Calculated properties

Within SevenNet-l3i5+D3(BJ) (machine-learned potential), a sheet of InTe [R3m] (2 layers) is found to have a cleavage energy of 0.3 J/m2. Within PBE, the ordered GaP0.5Sb0.5(11-20) surface [R-3m] (film 5.6 angstroms in thickness) is found to have a surface energy of 0.5 J/m2.